Computed values

Crystal; Symmetry; System; Theory; Longest distance from Ti to its first shell of neighbours [Å]; Strain normal to the (001) plane [%]
HfO8Ti3; Cm; (001) plane strained biaxially by -2.25%; PBE; 1.973; 2.969